Computed values

crystal	symmetry	case	functional	remark	result
RuNb₂Cr₂N₅	No. 44	-	MACE-MPA-0 (machine-learned potential)	-	volume 9.9 Å³/atom
SrAgAl₃Ga₃	No. 99	-1% isotropic strain within the (100) plane	vdW-DF2	doubtful	density of states within about 0.2 eV of the Fermi level 0.249 states/eV per atom
Cu₆GeWSe₈	No. 216	-	r2SCAN meta-GGA	-	computed smallest direct gap 0.266 eV
Ga₄S₄SeTe	No. 12	external pressure of 6 GPa	MS1	-	density of states within about 0.2 eV of the Fermi level 0.374 states/eV per atom